Task: estimate the r2SCAN+rVV10 result for wz-GaN with Sc on 16.7% of all cation sites, added plane by plane to adjacent (0001) layers (relaxed lattice, Ga40Sc8N48 simulation cell).
Answer: density ρ 5.604 g/cm3, effective polar phonon frequency normal to the c axis 545 cm⁻¹ and effective frequency of polar phonons polarised along c 519 cm⁻¹

Q: What does GGA-PBEsol give for non-crystalline Zr2Si (quenched from the melt) (remark: a learned potential made the glass)?
A: The density (ρ) is 5.96 g/cm3 and the volume change from the I4/mcm crystal with as many atoms (uncertain by 0.5 points or more) is 3.6 %.

Task: estimate the rev-vdW-DF2 result for solid Ga2(C6H9F3NO)2(Me)4 (C6H9F3NO has SMILES CC(C)(C)N=C([O-])C(F)(F)F) (molecular crystal (hypothetical), prototype: Al analogue, space group: P21/c, f.u. per primitive cell: 2, disorder: approximated by an ordered model).
Answer: density ρ 1.591 g/cm3 and lattice constant along the unique axis 15.190 Å

Q: What does r2SCAN+rVV10 give for wurtzite-structure GaN with 50% of its cation sites occupied by Lu (zero pressure, one Ga24Lu24N48 SQS)?
A: The density ρ is 8.320 g/cm3, the effective polar phonon frequency normal to the c axis is 484 cm⁻¹ and the effective frequency of polar phonons polarised along c is 403 cm⁻¹.

Q: What does r2SCAN+rVV10 give for tetragonal (P42/nmc) Hf0.5Zr0.5O2 with Yb on 6.25% of the cation sites and compensating vacancies on 1.56% of the O sites (stress-free, one quasi-random Hf15Zr15Yb2O63 cell)?
A: The density ρ is 8.414 g/cm3 and the effective polar phonon frequency is 202 cm⁻¹.

Q: What does r2SCAN+rVV10 give for wurtzite-structure ZnO with 16.7% of its cation sites occupied by Sr (zero pressure, one Zn40Sr8O48 SQS)?
A: The density ρ is 5.516 g/cm3, the effective polar phonon frequency normal to the c axis is 368 cm⁻¹ and the effective frequency of polar phonons polarised along c is 338 cm⁻¹.

Q: What does r2SCAN+rVV10 give for polar orthorhombic (Pca21) HfO2 with Ba on 6.25% of the cation sites and compensating vacancies on 3.12% of the O sites ((001) film at +2% biaxial strain, one quasi-random Hf30Ba2O62 cell)?
A: The density ρ is 9.891 g/cm3 and the effective polar phonon frequency is 271 cm⁻¹.

Task: estimate the r2SCAN+rVV10 result for Li/Ti co-substituted wurtzite GaN with cation-site fractions of 2.08% Li and 4.17% Ti (zero pressure, one Ga45Ti2LiN48 SQS).
Answer: density ρ 5.965 g/cm3, effective polar phonon frequency normal to the c axis 550 cm⁻¹ and effective frequency of polar phonons polarised along c 522 cm⁻¹

Task: estimate the GGA-PBEsol result for site-exchange disorder in RhSi (#198) (chemical long-range order 0.75 on a scale from 0 for random to 1 for ordered) (remark: the lattice partly rebuilt itself on relaxing; not fully relaxed).
Answer: density ρ 8.04 g/cm3 and relative volume difference from the pristine crystal with the same number of sites (uncertain by 0.5 percentage points or more) 5.8 %

Task: estimate the r2SCAN+rVV10 result for wurtzite-structure BeO with 33.3% of its cation sites occupied by Zn (zero pressure, one Be32Zn16O48 SQS).
Answer: density ρ 4.396 g/cm3, effective polar phonon frequency normal to the c axis 567 cm⁻¹ and effective frequency of polar phonons polarised along c 543 cm⁻¹

Task: estimate the r2SCAN+rVV10 result for wurtzite-structure Al0.67Sc0.33N with 16.7% of its cation sites occupied by La ((0001) film, +3% epitaxial strain, one Al24Sc16La8N48 SQS supercell).
Answer: density ρ 4.085 g/cm3, effective polar phonon frequency normal to the c axis 452 cm⁻¹ and effective frequency of polar phonons polarised along c 382 cm⁻¹

Task: estimate the GGA-PBEsol result for randomly placed Al vacancies in Pd2Al3 (P-3m1) (6.0 per 100 lattice sites, or 10% of the Al sites).
Answer: density ρ 6.13 g/cm3 and relative volume difference from the pristine crystal with the same number of sites (uncertain by 0.5 percentage points or more) -2.0 %

Task: estimate the rev-vdW-DF2 result for solid Sb4O6 (SMILES [O]1[Sb]2[O][Sb]3[O][Sb]1[O][Sb]([O]2)[O]3) (molecular crystal, space group Fd-3m, 2 formula units per primitive cell).
Answer: density ρ 5.595 g/cm3, lattice constant 11.145 Å and frequency of the lowest optical mode at the Γ point 55 cm⁻¹

Task: estimate the r2SCAN+rVV10 result for 6.25 cat.% Y + 3.12 cat.% Ce co-doped tetragonal ZrO2 (P42/nmc) with compensating O vacancies on 1.56% of O sites (zero pressure, one Zr29Y2CeO63 SQS).
Answer: density ρ 6.078 g/cm3 and effective polar phonon frequency 231 cm⁻¹

Task: estimate the rev-vdW-DF2 result for solid Ga(Me)3 (crystalline molecular solid, C2/c symmetry, primitive-cell Z = 8).
Answer: density ρ 1.515 g/cm3, lattice constant along the unique axis 6.127 Å and frequency of the lowest optical mode at the Γ point 22 cm⁻¹

Task: estimate the r2SCAN+rVV10 result for wurtzite-structure Ga0.75Sc0.25N with 4.17% of its cation sites occupied by Y (zero pressure, one Ga34Sc12Y2N48 SQS).
Answer: density ρ 5.317 g/cm3, effective polar phonon frequency normal to the c axis 534 cm⁻¹ and effective frequency of polar phonons polarised along c 462 cm⁻¹

Q: What does r2SCAN+rVV10 give for wurtzite-structure GaN with 50% of its cation sites occupied by Sc ((0001) film, -3% epitaxial strain, one Ga24Sc24N48 SQS supercell)?
A: The density ρ is 4.770 g/cm3, the effective polar phonon frequency normal to the c axis is 556 cm⁻¹ and the effective frequency of polar phonons polarised along c is 490 cm⁻¹.

Task: estimate the r2SCAN+rVV10 result for wurtzite-structure AlN with 50% of its cation sites occupied by Sc ((0001) film, -2% epitaxial strain, one Al24Sc24N48 SQS supercell).
Answer: density ρ 3.471 g/cm3, effective polar phonon frequency normal to the c axis 602 cm⁻¹ and effective frequency of polar phonons polarised along c 462 cm⁻¹

Task: estimate the GGA-PBEsol result for randomly located oxygen interstitial defects (O_i) in Mo3Al (#223) (6.2 for every 100 atomic sites of the perfect crystal).
Answer: density ρ 8.60 g/cm3 and relative volume difference from the pristine crystal with the same number of sites (uncertain by 0.5 percentage points or more) 4.1 %

Task: estimate the r2SCAN+rVV10 result for P42/nmc-phase HfO2 whose cation sites are 12.5% Yb and whose O sites are 3.12% vacant, the vacancies compensating the dopant (zero pressure, one Hf28Yb4O62 SQS) (remark: the tetragonal cell is distorted, and is tetragonal only on average; the atoms moved further after the cell was relaxed, which leaves some stress; nearer to cubic than to tetragonal).
Answer: density ρ 10.443 g/cm3

Task: estimate the r2SCAN+rVV10 result for tetragonal (P42/nmc) HfO2 with uncompensated vacancies on 4.69% of the O sites (stress-free, Hf32O61 cell).
Answer: density ρ 10.597 g/cm3

Q: What does rev-vdW-DF2 give for solid Ga(C9H21Sb)(tBu)3 (C9H21Sb has SMILES C[CH](C)[Sb]([CH](C)C)[CH](C)C) (crystalline molecular solid, P21/c symmetry, primitive-cell Z = 4)?
A: The density ρ is 1.355 g/cm3 and the lattice constant along the unique axis is 8.984 Å.

Task: estimate the r2SCAN+rVV10 result for monoclinic P21/c HfO2 with 3.12% cation-site Mg doping and 1.56% of O sites vacant for charge compensation (film constrained in plane to the (001) net of the polar phase, biaxially strained by +3%, own lowest-energy orientation, alloy modeled by one Hf31MgO63 SQS).
Answer: density ρ 9.800 g/cm3 and effective polar phonon frequency 336 cm⁻¹

Q: What does r2SCAN+rVV10 give for HfO2:Si (9.38 cat%) in the monoclinic P21/c phase (zero pressure, one Hf29Si3O64 SQS) (remark: the monoclinic phase is strongly distorted)?
A: The density ρ is 9.675 g/cm3 and the effective polar phonon frequency is 332 cm⁻¹.